Relaxed structures from a DFT study of 4H-SiC (P63mc) with Mn on 2.78% of the Si sites (1.3×10²¹ cm⁻³); periodic array of neutral dopants, site beside 4 C (quasi-cubic), at the undoped r2SCAN lattice

They can include metastable forms, forms that only their symmetry keeps from distorting, and reference structures, such as a clean host or a free molecule. Many lattices were held, and may come from another functional.

A doped cell (36 C, 1 Mn and 35 Si atoms, net moment 1 μB), relaxed in r2SCAN on the undoped crystal's lattice:
72
Lattice="9.2335 0 0 -4.6167 7.9964 0 0 0 10.0772" pbc="T T T"
Si 3.078 0 0.002
Si -1.539 2.665 0
Si 1.539 2.666 0.002
Si 4.617 2.666 0.002
Si -3.078 5.331 0
Si 0.001 5.331 0
C 0.019 0.011 1.878
C 3.078 0 1.89
C 6.137 0.011 1.878
C -1.539 2.669 1.889
C 1.539 2.665 1.89
C 4.617 2.665 1.89
C -3.075 5.329 1.889
C -0.003 5.329 1.889
C 3.078 5.309 1.878
Si -0.005 1.782 2.526
Si 3.078 1.777 2.523
Si 6.161 1.782 2.526
Si -1.539 4.442 2.52
Si 1.532 4.444 2.526
Si 4.624 4.444 2.526
Si -3.076 7.101 2.526
Si -0.002 7.101 2.526
Mn 3.078 7.108 2.52
C 0.002 1.78 4.417
C 3.078 1.777 4.417
C 6.154 1.78 4.417
C -1.539 4.442 4.414
C 1.537 4.44 4.417
C 4.619 4.44 4.417
C -3.074 7.108 4.417
C -0.004 7.108 4.417
C 3.078 7.108 4.445
Si 0.004 0.002 5.034
Si 3.078 0 5.04
Si 6.152 0.002 5.034
Si -1.539 2.666 5.04
Si 1.539 2.665 5.04
Si 4.617 2.665 5.04
Si -3.077 5.331 5.04
Si -0.001 5.331 5.04
Si 3.078 5.326 5.034
C 0.002 0.001 6.927
C 3.078 0 6.928
C 6.154 0.001 6.927
C -1.539 2.667 6.927
C 1.539 2.665 6.928
C 4.617 2.665 6.928
C -3.077 5.33 6.927
C -0.001 5.33 6.927
C 3.078 5.329 6.927
Si 1.54 0.889 7.558
Si 4.616 0.889 7.558
Si 7.695 0.889 7.553
Si 0 3.554 7.559
Si 3.078 3.553 7.558
Si 6.156 3.554 7.559
Si -1.539 6.22 7.559
Si 1.538 6.219 7.553
Si 4.617 6.219 7.553
C 7.695 0.89 9.447
C 1.537 6.219 9.447
C 4.618 6.219 9.447
C 1.541 0.89 9.453
C 4.615 0.89 9.453
C 0 3.554 9.454
C 3.078 3.551 9.453
C 6.155 3.554 9.454
C -1.539 6.22 9.454
Si 3.078 5.335 10.067
Si 1.543 7.994 10.067
Si 4.613 7.994 10.067

A doped cell (36 C, 1 Mn and 35 Si atoms, net moment 3 μB), relaxed in r2SCAN on the undoped crystal's lattice:
72
Lattice="9.2335 0 0 -4.6167 7.9964 0 0 0 10.0772" pbc="T T T"
Si 3.078 0 0.004
Si -1.539 2.666 0.003
Si 1.538 2.666 0.004
Si 4.617 2.666 0.004
Si -3.077 5.331 0.003
Si 0 5.331 0.003
C 0.068 0.039 1.874
C 6.088 0.039 1.874
C -1.539 2.668 1.891
C 1.538 2.666 1.891
C 4.618 2.666 1.891
C -3.076 5.33 1.891
C -0.002 5.33 1.891
C 3.078 5.253 1.874
C -1.539 7.995 1.891
Si -0.001 1.783 2.524
Si 3.078 1.777 2.521
Si 6.157 1.783 2.524
Si -1.539 4.442 2.52
Si 1.534 4.441 2.524
Si 4.622 4.441 2.524
Si -3.074 7.104 2.524
Si -0.004 7.104 2.524
Mn 3.078 7.108 2.513
C 0.002 1.781 4.417
C 3.078 1.777 4.417
C 6.154 1.781 4.417
C -1.539 4.442 4.416
C 1.536 4.439 4.417
C 4.619 4.439 4.417
C -3.074 7.107 4.417
C -0.004 7.107 4.417
C 3.078 7.108 4.466
Si 0.012 0.007 5.036
Si 3.078 0 5.04
Si 6.144 0.007 5.036
Si -1.539 2.666 5.041
Si 1.539 2.665 5.04
Si 4.616 2.665 5.04
Si -3.077 5.33 5.041
Si -0.001 5.33 5.041
Si 3.078 5.317 5.036
C 0.002 0.001 6.929
C 3.078 0 6.927
C 6.154 0.001 6.929
C -1.539 2.666 6.929
C 1.539 2.666 6.927
C 4.617 2.666 6.927
C -3.077 5.331 6.929
C -0.001 5.331 6.929
C 3.078 5.329 6.929
Si 1.542 0.89 7.558
Si 4.614 0.89 7.558
Si 7.695 0.89 7.557
Si 0 3.554 7.561
Si 3.078 3.55 7.558
Si 6.155 3.554 7.561
Si -1.539 6.22 7.561
Si 1.538 6.219 7.557
Si 4.618 6.219 7.557
C 1.543 0.891 9.449
C 4.612 0.891 9.449
C 3.078 3.549 9.449
C 7.695 0.889 9.453
C 0 3.554 9.455
C 6.155 3.554 9.455
C -1.539 6.22 9.455
C 1.538 6.219 9.453
C 4.617 6.219 9.453
Si 0.002 0.001 10.072
Si 6.154 0.001 10.072
Si 3.078 5.329 10.072

A doped cell (36 C, 1 Mn and 35 Si atoms, net moment 3 μB), relaxed in r2SCAN on the undoped crystal's lattice:
72
Lattice="9.2335 0 0 -4.6167 7.9964 0 0 0 10.0772" pbc="T T T"
Si -1.538 2.672 0.007
Si 1.538 2.672 0.007
Si 4.617 2.665 0
Si -3.071 5.327 0.007
Si 0 5.33 0
Si 3.071 5.327 0.007
Si -1.533 7.991 0.007
Si 1.533 7.991 0.007
C -1.54 2.668 1.893
C 1.541 2.668 1.893
C 4.617 2.665 1.89
C -3.075 5.327 1.893
C 0 5.33 1.89
C 3.076 5.327 1.893
C -4.616 7.995 1.932
C -1.535 7.995 1.893
C 1.536 7.995 1.893
Si 0.001 1.786 2.517
Si 3.079 1.777 2.521
Si 6.156 1.776 2.521
Si -1.537 4.442 2.524
Si 1.538 4.442 2.524
Si 4.617 4.441 2.522
Si -3.068 7.102 2.517
Si 0.001 7.106 2.524
Si 3.07 7.102 2.517
C 0.001 1.777 4.418
C 3.079 1.776 4.416
C 6.156 1.776 4.416
C -1.537 4.442 4.416
C 1.538 4.442 4.416
C 4.617 4.441 4.416
C -3.076 7.106 4.418
C 0.001 7.106 4.416
C 3.078 7.107 4.418
Si -1.539 2.666 5.039
Si 1.54 2.666 5.039
Si 4.617 2.664 5.042
Si -3.076 5.328 5.039
Si 0.001 5.33 5.042
Si 3.077 5.329 5.039
Si -4.616 7.995 5.04
Si -1.536 7.995 5.039
Si 1.538 7.995 5.039
C -1.538 2.668 6.925
C 1.539 2.668 6.925
C 4.617 2.665 6.931
C -3.074 5.329 6.925
C 0 5.33 6.928
C 3.075 5.329 6.925
C -4.616 7.995 6.941
C -1.536 7.994 6.925
C 1.537 7.994 6.925
Si 1.55 0.894 7.557
Si 4.617 0.887 7.563
Si 7.684 0.894 7.557
Si 0.001 3.554 7.56
Si 3.078 3.553 7.563
Si 6.157 3.553 7.563
Si -1.538 6.218 7.56
Si 1.539 6.219 7.56
Si 4.617 6.207 7.557
C 1.617 0.932 9.437
C 7.616 0.933 9.436
C 4.617 6.128 9.437
C 4.617 0.886 9.456
C 0 3.555 9.454
C 3.076 3.554 9.456
C 6.158 3.554 9.456
C -1.537 6.218 9.454
C 1.537 6.218 9.454
Mn -4.617 7.995 10.047
